Relaxed structures from a DFT study of the etch step *Al + *OH + HBr(g) → *Al-Br + H2O(g) (HBr turning OH into H2O; once the site has reacted with 1 HBr) on bare amorphous Al2O3

They can include metastable forms, forms that only their symmetry keeps from distorting, and reference structures, such as a clean host or a free molecule. Many lattices were held, and may come from another functional. Learned potentials proposed many of the starting structures, and made any amorphous part.

A slab (36 Al, 1 Br, 7 H and 57 O atoms), relaxed in r2SCAN+rVV10 with the first 52 atoms held:
101
Lattice="10.3634 0 0 -0.0736 10.699 0 0 0 25" pbc="T T F"
H 0.559 4.656 6
H 9.607 0.713 6.199
H 5.632 10.403 6.731
O 0.467 5.129 6.829
O 9.748 10.666 6.761
H 9.216 6.821 7.071
O 5.081 10.394 7.52
H 5.85 3.325 7.611
H 1.074 0.032 7.696
O 8.667 6.339 7.703
O 9.895 2.857 7.856
O 7.309 9.059 7.923
O 7.394 1.112 8.008
O 5.21 2.731 8.013
O 2.407 3.369 8.13
Al 9.449 4.684 8.081
Al 1.776 5.05 8.104
O 2.843 6.349 8.106
Al 8.641 10.293 8.097
O 1.708 0.529 8.281
Al 1.059 2.227 8.485
Al 5.694 1.061 8.626
O 7.882 4.029 8.639
O 9.609 8.793 8.656
Al 8.473 2.212 8.85
Al 5.698 9.097 8.78
Al 8.071 7.672 8.858
O 3.776 9.044 9.201
Al 3.864 3.176 9.336
O 0.419 4.942 9.326
O 9.387 0.712 9.424
Al 3.141 7.388 9.432
O 4.031 1.361 9.509
O 6.329 7.542 9.528
Al 2.936 10.63 9.5
O 5.972 10.427 9.972
Al 6.879 4.149 10.114
O 0.801 2.328 10.245
O 5.134 4.168 10.174
Al 10.305 8.272 10.16
O 1.593 7.613 10.329
O 9.011 7.104 10.36
O 7.605 2.534 10.503
O 2.728 4.054 10.619
Al 0.226 0.58 10.739
O 4.096 6.629 10.674
Al 0.954 4.024 10.781
O 1.936 10.629 10.955
O 7.274 5.504 11.122
Al 5.875 6.843 11.183
O 9.971 9.604 11.252
Al 4.009 4.947 11.604
Al 5.886 10.118 11.675
Al 8.964 6.044 11.773
Al 8.097 1.837 11.999
O 10.147 4.61 12.003
Al 1.824 7.17 12.045
O 6.287 8.397 12.138
O 9.778 1.381 12.174
O 7.246 0.375 12.481
O 0.091 7.326 12.467
O 4.398 10.542 12.54
O 2.456 5.629 12.625
O 4.586 3.477 12.681
O 5.207 5.964 12.658
Al 2.524 10.362 12.689
O 2.531 8.522 12.904
Al 10.111 9.002 12.955
O 2.348 1.507 13.205
O 7.588 2.813 13.417
Al 0.603 1.387 13.507
O 8.532 5.837 13.494
O 0.768 10.333 13.539
Al 3.504 2.638 13.816
Al 5.92 3.257 13.835
Al 6.896 8.341 13.804
O 8.536 9.052 13.794
Al 9.905 4.643 13.88
Al 7.779 10.629 14.138
O -0.003 2.878 14.202
Al 4.836 0.04 14.319
Al 2.385 5.391 14.399
Al 5.094 6.074 14.378
O 5.003 1.802 14.502
O 6.26 9.846 14.591
Al 2.633 8.386 14.726
O 3.021 3.895 14.847
O 0.704 5.557 14.829
Al 8.731 2.637 14.885
O 6.077 4.657 14.902
O 3.51 6.737 14.897
O 6.473 7.076 14.879
O 3.384 9.934 14.915
Al 7.671 5.662 15.049
O 8.624 0.98 15.203
O 1.046 8.153 15.335
O 8.698 4.259 15.421
Al 0.267 6.802 16.036
O 8.806 6.784 16.082
H 8.388 7.514 16.549
Br 1.032 6.22 18.097

A slab (36 Al, 2 Br, 8 H and 57 O atoms), relaxed in r2SCAN+rVV10 with the first 52 atoms held:
103
Lattice="10.3634 0 0 -0.0736 10.699 0 0 0 27.5" pbc="T T F"
H 0.559 4.656 6
H 9.607 0.713 6.199
H 5.632 10.403 6.731
O 0.467 5.129 6.829
O 9.748 10.666 6.761
H 9.216 6.821 7.071
O 5.081 10.394 7.52
H 5.85 3.325 7.611
H 1.074 0.032 7.696
O 8.667 6.339 7.703
O 9.895 2.857 7.856
O 7.309 9.059 7.923
O 7.394 1.112 8.008
O 5.21 2.731 8.013
O 2.407 3.369 8.13
Al 9.449 4.684 8.081
Al 1.776 5.05 8.104
O 2.843 6.349 8.106
Al 8.641 10.293 8.097
O 1.708 0.529 8.281
Al 1.059 2.227 8.485
Al 5.694 1.061 8.626
O 7.882 4.029 8.639
O 9.609 8.793 8.656
Al 8.473 2.212 8.85
Al 5.698 9.097 8.78
Al 8.071 7.672 8.858
O 3.776 9.044 9.201
Al 3.864 3.176 9.336
O 0.419 4.942 9.326
O 9.387 0.712 9.424
Al 3.141 7.388 9.432
O 4.031 1.361 9.509
O 6.329 7.542 9.528
Al 2.936 10.63 9.5
O 5.972 10.427 9.972
Al 6.879 4.149 10.114
O 0.801 2.328 10.245
O 5.134 4.168 10.174
Al 10.305 8.272 10.16
O 1.593 7.613 10.329
O 9.011 7.104 10.36
O 7.605 2.534 10.503
O 2.728 4.054 10.619
Al 0.226 0.58 10.739
O 4.096 6.629 10.674
Al 0.954 4.024 10.781
O 1.936 10.629 10.955
O 7.274 5.504 11.122
Al 5.875 6.843 11.183
O 9.971 9.604 11.252
Al 4.009 4.947 11.604
Al 5.914 10.107 11.666
Al 8.942 6.052 11.81
Al 8.122 1.833 11.989
O 10.149 4.643 12.021
Al 1.827 7.168 12.047
O 6.33 8.391 12.127
O 9.796 1.375 12.18
O 7.283 0.359 12.468
O 0.099 7.342 12.494
O 4.424 10.532 12.51
O 4.571 3.453 12.645
O 2.46 5.625 12.615
O 5.206 5.955 12.638
Al 2.542 10.355 12.705
O 2.547 8.51 12.911
Al 10.119 9.021 12.932
O 2.356 1.487 13.2
O 7.61 2.801 13.408
Al 0.613 1.388 13.523
O 8.517 5.876 13.574
O 0.772 10.322 13.556
Al 3.508 2.62 13.804
Al 5.923 3.217 13.766
Al 6.932 8.32 13.789
Al 9.919 4.709 13.928
O 8.58 9.043 13.853
Al 7.803 10.635 14.132
O 0.034 2.909 14.185
Al 4.88 0.042 14.281
Al 2.421 5.373 14.379
Al 5.119 6.059 14.354
O 5.025 1.791 14.465
O 6.293 9.837 14.569
Al 2.742 8.382 14.725
O 3.006 3.864 14.834
O 6.027 4.593 14.828
O 6.5 7.052 14.834
Al 8.774 2.651 14.867
O 0.76 5.619 14.854
O 3.553 6.713 14.873
O 3.416 9.964 14.858
O 8.692 0.984 15.165
Al 7.546 5.546 15.17
O 8.759 4.275 15.415
O 1.269 8.191 15.544
H 9.026 8.207 15.818
Al 0.564 6.796 16.182
O 9.162 7.32 16.191
H 8.477 7.059 16.933
Br 7.105 5.853 17.599
Br 1.09 5.902 18.168

A slab (36 Al, 2 Br, 8 H and 57 O atoms), relaxed in r2SCAN+rVV10 with the first 52 atoms held:
103
Lattice="10.3634 0 0 -0.0736 10.699 0 0 0 27.5" pbc="T T F"
H 0.559 4.656 6
H 9.607 0.713 6.199
H 5.632 10.403 6.731
O 0.467 5.129 6.829
O 9.748 10.666 6.761
H 9.216 6.821 7.071
O 5.081 10.394 7.52
H 5.85 3.325 7.611
H 1.074 0.032 7.696
O 8.667 6.339 7.703
O 9.895 2.857 7.856
O 7.309 9.059 7.923
O 7.394 1.112 8.008
O 5.21 2.731 8.013
O 2.407 3.369 8.13
Al 9.449 4.684 8.081
Al 1.776 5.05 8.104
O 2.843 6.349 8.106
Al 8.641 10.293 8.097
O 1.708 0.529 8.281
Al 1.059 2.227 8.485
Al 5.694 1.061 8.626
O 7.882 4.029 8.639
O 9.609 8.793 8.656
Al 8.473 2.212 8.85
Al 5.698 9.097 8.78
Al 8.071 7.672 8.858
O 3.776 9.044 9.201
Al 3.864 3.176 9.336
O 0.419 4.942 9.326
O 9.387 0.712 9.424
Al 3.141 7.388 9.432
O 4.031 1.361 9.509
O 6.329 7.542 9.528
Al 2.936 10.63 9.5
O 5.972 10.427 9.972
Al 6.879 4.149 10.114
O 0.801 2.328 10.245
O 5.134 4.168 10.174
Al 10.305 8.272 10.16
O 1.593 7.613 10.329
O 9.011 7.104 10.36
O 7.605 2.534 10.503
O 2.728 4.054 10.619
Al 0.226 0.58 10.739
O 4.096 6.629 10.674
Al 0.954 4.024 10.781
O 1.936 10.629 10.955
O 7.274 5.504 11.122
Al 5.875 6.843 11.183
O 9.971 9.604 11.252
Al 4.009 4.947 11.604
Al 5.888 10.119 11.676
Al 8.965 6.043 11.773
Al 8.096 1.835 11.999
O 10.152 4.611 12.008
Al 1.827 7.172 12.042
O 6.286 8.397 12.138
O 9.778 1.385 12.173
O 7.249 0.374 12.484
O 0.095 7.325 12.467
O 4.4 10.551 12.538
O 2.452 5.63 12.628
O 4.583 3.478 12.681
O 5.203 5.963 12.658
Al 2.526 10.371 12.684
O 2.546 8.527 12.885
Al 10.119 9.001 12.962
O 2.347 1.516 13.203
O 7.587 2.817 13.412
Al 0.603 1.392 13.505
O 8.534 5.835 13.495
O 0.773 10.341 13.531
Al 3.504 2.642 13.82
Al 5.919 3.257 13.833
Al 6.897 8.342 13.804
O 8.538 9.05 13.792
Al 9.904 4.643 13.886
Al 7.782 10.625 14.145
O -0.006 2.879 14.206
Al 4.837 0.043 14.317
Al 2.382 5.394 14.4
Al 5.088 6.073 14.377
O 5.002 1.806 14.504
O 6.258 9.846 14.587
Al 2.637 8.391 14.7
Al 8.724 2.639 14.883
O 3.023 3.9 14.851
O 6.071 4.657 14.901
O 0.704 5.546 14.859
O 3.503 6.742 14.897
O 6.464 7.075 14.87
O 3.383 9.937 14.91
Al 7.664 5.665 15.048
O 8.613 0.986 15.209
O 1.027 8.167 15.254
O 8.691 4.26 15.421
Al 0.231 6.846 15.982
O 8.789 6.785 16.061
H 8.408 7.539 16.541
Br 8.974 9.463 17.992
Br 0.966 6.493 18.139
H 9.944 8.44 18.348

A slab (36 Al, 2 Br, 8 H and 57 O atoms), relaxed in r2SCAN+rVV10 with the first 52 atoms held:
103
Lattice="10.3634 0 0 -0.0736 10.699 0 0 0 27.5" pbc="T T F"
H 0.559 4.656 6
H 9.607 0.713 6.199
H 5.632 10.403 6.731
O 0.467 5.129 6.829
O 9.748 10.666 6.761
H 9.216 6.821 7.071
O 5.081 10.394 7.52
H 5.85 3.325 7.611
H 1.074 0.032 7.696
O 8.667 6.339 7.703
O 9.895 2.857 7.856
O 7.309 9.059 7.923
O 7.394 1.112 8.008
O 5.21 2.731 8.013
O 2.407 3.369 8.13
Al 9.449 4.684 8.081
Al 1.776 5.05 8.104
O 2.843 6.349 8.106
Al 8.641 10.293 8.097
O 1.708 0.529 8.281
Al 1.059 2.227 8.485
Al 5.694 1.061 8.626
O 7.882 4.029 8.639
O 9.609 8.793 8.656
Al 8.473 2.212 8.85
Al 5.698 9.097 8.78
Al 8.071 7.672 8.858
O 3.776 9.044 9.201
Al 3.864 3.176 9.336
O 0.419 4.942 9.326
O 9.387 0.712 9.424
Al 3.141 7.388 9.432
O 4.031 1.361 9.509
O 6.329 7.542 9.528
Al 2.936 10.63 9.5
O 5.972 10.427 9.972
Al 6.879 4.149 10.114
O 0.801 2.328 10.245
O 5.134 4.168 10.174
Al 10.305 8.272 10.16
O 1.593 7.613 10.329
O 9.011 7.104 10.36
O 7.605 2.534 10.503
O 2.728 4.054 10.619
Al 0.226 0.58 10.739
O 4.096 6.629 10.674
Al 0.954 4.024 10.781
O 1.936 10.629 10.955
O 7.274 5.504 11.122
Al 5.875 6.843 11.183
O 9.971 9.604 11.252
Al 4.009 4.947 11.604
Al 5.862 10.123 11.681
Al 8.943 6.046 11.774
O 10.159 4.658 11.943
Al 8.092 1.828 11.997
Al 1.837 7.173 12.049
O 9.774 1.387 12.163
O 6.257 8.398 12.16
O 7.265 0.349 12.452
O 0.089 7.295 12.477
O 2.451 5.627 12.644
O 5.211 5.949 12.646
O 4.378 10.56 12.562
O 4.527 3.456 12.691
Al 2.475 10.39 12.703
O 2.534 8.527 12.914
Al 10.113 8.973 12.937
O 2.235 1.485 13.311
O 7.536 2.773 13.438
O 8.578 5.727 13.546
O 0.753 10.279 13.539
Al 0.425 1.321 13.651
Al 3.436 2.615 13.84
Al 10.056 4.707 13.758
Al 6.879 8.361 13.829
O 8.543 8.994 13.775
Al 5.863 3.235 13.85
O -0.011 3.01 14.14
Al 7.872 10.61 14.08
Al 4.844 0.041 14.342
Al 2.425 5.395 14.426
Al 5.115 6.082 14.364
O 4.958 1.799 14.527
O 6.322 9.912 14.589
Al 2.65 8.385 14.736
O 9.058 0.982 14.825
Al 8.745 2.698 14.843
O 3.007 3.885 14.881
O 6.029 4.647 14.886
O 0.739 5.572 14.853
O 3.539 6.741 14.899
O 6.519 7.046 14.856
O 3.444 9.89 14.98
Al 7.666 5.566 15.088
O 1.071 8.151 15.367
O 8.5 4.134 15.688
Al 0.283 6.81 16.05
O 8.81 6.686 16.2
H 8.245 8.466 16.838
H 8.74 6.347 17.11
Br 8.03 9.675 17.585
Br 0.916 6.219 18.159

A slab (36 Al, 2 Br, 8 H and 57 O atoms), relaxed in r2SCAN+rVV10 with the first 52 atoms held:
103
Lattice="10.3634 0 0 -0.0736 10.699 0 0 0 27.5" pbc="T T F"
H 0.559 4.656 6
H 9.607 0.713 6.199
H 5.632 10.403 6.731
O 0.467 5.129 6.829
O 9.748 10.666 6.761
H 9.216 6.821 7.071
O 5.081 10.394 7.52
H 5.85 3.325 7.611
H 1.074 0.032 7.696
O 8.667 6.339 7.703
O 9.895 2.857 7.856
O 7.309 9.059 7.923
O 7.394 1.112 8.008
O 5.21 2.731 8.013
O 2.407 3.369 8.13
Al 9.449 4.684 8.081
Al 1.776 5.05 8.104
O 2.843 6.349 8.106
Al 8.641 10.293 8.097
O 1.708 0.529 8.281
Al 1.059 2.227 8.485
Al 5.694 1.061 8.626
O 7.882 4.029 8.639
O 9.609 8.793 8.656
Al 8.473 2.212 8.85
Al 5.698 9.097 8.78
Al 8.071 7.672 8.858
O 3.776 9.044 9.201
Al 3.864 3.176 9.336
O 0.419 4.942 9.326
O 9.387 0.712 9.424
Al 3.141 7.388 9.432
O 4.031 1.361 9.509
O 6.329 7.542 9.528
Al 2.936 10.63 9.5
O 5.972 10.427 9.972
Al 6.879 4.149 10.114
O 0.801 2.328 10.245
O 5.134 4.168 10.174
Al 10.305 8.272 10.16
O 1.593 7.613 10.329
O 9.011 7.104 10.36
O 7.605 2.534 10.503
O 2.728 4.054 10.619
Al 0.226 0.58 10.739
O 4.096 6.629 10.674
Al 0.954 4.024 10.781
O 1.936 10.629 10.955
O 7.274 5.504 11.122
Al 5.875 6.843 11.183
O 9.971 9.604 11.252
Al 4.009 4.947 11.604
Al 5.888 10.112 11.675
Al 8.953 6.041 11.777
Al 8.1 1.834 11.997
O 10.15 4.619 12.004
Al 1.822 7.172 12.051
O 6.291 8.393 12.144
O 9.779 1.372 12.178
O 7.243 0.378 12.48
O 0.093 7.337 12.486
O 4.397 10.533 12.536
O 2.456 5.628 12.621
O 4.575 3.472 12.679
O 5.208 5.956 12.651
Al 2.522 10.352 12.701
O 2.53 8.511 12.931
Al 10.092 9.015 12.936
O 2.343 1.492 13.213
O 7.592 2.813 13.413
Al 0.596 1.378 13.52
O 8.523 5.836 13.499
O 0.761 10.317 13.555
Al 3.499 2.628 13.817
Al 5.92 3.251 13.823
Al 6.904 8.337 13.815
O 8.535 9.062 13.785
Al 9.905 4.655 13.884
Al 7.78 10.634 14.139
O 0.003 2.884 14.194
Al 4.845 0.041 14.313
Al 2.394 5.385 14.391
Al 5.106 6.059 14.37
O 5.005 1.801 14.496
O 6.266 9.849 14.593
O 3 3.878 14.848
O 0.716 5.578 14.826
Al 2.675 8.375 14.753
Al 8.736 2.647 14.878
O 6.079 4.643 14.888
O 3.528 6.714 14.897
O 6.46 7.071 14.877
O 3.397 9.938 14.914
Al 7.664 5.666 15.08
O 8.641 0.987 15.192
O 8.721 4.27 15.415
O 1.167 8.136 15.517
Al 0.259 6.803 16.036
O 8.825 6.897 15.958
H 8.406 7.391 16.672
Br 7.205 5.302 18.235
Br 0.598 6.046 18.192
H 8.656 5.427 18.295

A slab (36 Al, 2 Br, 6 H and 56 O atoms), relaxed in r2SCAN+rVV10 with the first 52 atoms held:
100
Lattice="10.3634 0 0 -0.0736 10.699 0 0 0 27.5" pbc="T T F"
H 0.559 4.656 6
H 9.607 0.713 6.199
H 5.632 10.403 6.731
O 0.467 5.129 6.829
O 9.748 10.666 6.761
H 9.216 6.821 7.071
O 5.081 10.394 7.52
H 5.85 3.325 7.611
H 1.074 0.032 7.696
O 8.667 6.339 7.703
O 9.895 2.857 7.856
O 7.309 9.059 7.923
O 7.394 1.112 8.008
O 5.21 2.731 8.013
O 2.407 3.369 8.13
Al 9.449 4.684 8.081
Al 1.776 5.05 8.104
O 2.843 6.349 8.106
Al 8.641 10.293 8.097
O 1.708 0.529 8.281
Al 1.059 2.227 8.485
Al 5.694 1.061 8.626
O 7.882 4.029 8.639
O 9.609 8.793 8.656
Al 8.473 2.212 8.85
Al 5.698 9.097 8.78
Al 8.071 7.672 8.858
O 3.776 9.044 9.201
Al 3.864 3.176 9.336
O 0.419 4.942 9.326
O 9.387 0.712 9.424
Al 3.141 7.388 9.432
O 4.031 1.361 9.509
O 6.329 7.542 9.528
Al 2.936 10.63 9.5
O 5.972 10.427 9.972
Al 6.879 4.149 10.114
O 0.801 2.328 10.245
O 5.134 4.168 10.174
Al 10.305 8.272 10.16
O 1.593 7.613 10.329
O 9.011 7.104 10.36
O 7.605 2.534 10.503
O 2.728 4.054 10.619
Al 0.226 0.58 10.739
O 4.096 6.629 10.674
Al 0.954 4.024 10.781
O 1.936 10.629 10.955
O 7.274 5.504 11.122
Al 5.875 6.843 11.183
O 9.971 9.604 11.252
Al 4.009 4.947 11.604
Al 5.89 10.112 11.673
Al 8.963 6.051 11.782
Al 8.1 1.828 11.993
O 10.149 4.63 12.014
Al 1.828 7.171 12.046
O 6.284 8.391 12.142
O 9.78 1.38 12.176
O 7.252 0.368 12.48
O 0.098 7.328 12.475
O 4.403 10.546 12.529
O 2.453 5.626 12.625
O 5.21 5.937 12.641
O 4.572 3.456 12.662
Al 2.524 10.363 12.697
O 2.54 8.52 12.904
Al 10.109 9.004 12.945
O 2.333 1.5 13.21
O 7.585 2.814 13.404
Al 0.587 1.381 13.527
O 8.541 5.875 13.529
O 0.765 10.323 13.545
Al 3.496 2.625 13.809
Al 5.908 3.228 13.806
Al 6.902 8.332 13.808
O 8.54 9.035 13.78
Al 9.924 4.685 13.907
Al 7.801 10.613 14.133
O 0.012 2.909 14.188
Al 4.857 0.04 14.304
Al 2.395 5.385 14.398
Al 5.077 6.049 14.354
O 5.003 1.796 14.493
O 6.276 9.844 14.589
Al 2.683 8.391 14.721
O 3.03 3.889 14.837
O 6.455 7.04 14.832
Al 8.745 2.646 14.853
O 6.042 4.619 14.882
O 0.726 5.587 14.868
O 3.523 6.732 14.873
O 3.4 9.95 14.894
Al 7.595 5.599 15.022
O 8.698 0.981 15.142
O 8.692 4.264 15.41
O 1.148 8.174 15.433
Al 0.551 6.782 16.197
Br 8.645 7.002 16.863
Br 1.72 5.997 17.978
